Calculated properties

Task: estimate the PBEsol result for the band of the symmetric Si-Cl stretch of Cl bonded to Si (mixed with the skeletal bend at SiH bonded to C and two Cl; one mode per cell) at the reacting site after the step SiH2Cl2(g) → SiHCl2* + H* (at the two atoms of one dimer (bare Si and bare C)) on clean Si(001)-(2×1) surface (slab model with a cell area of 2.4 nm²) (remark: not checked against measurements; the product may have lower forms; rough, from few k-points).
Answer: IR band intensity per simulation cell (sum over both field directions parallel to the surface) 0.3 km/mol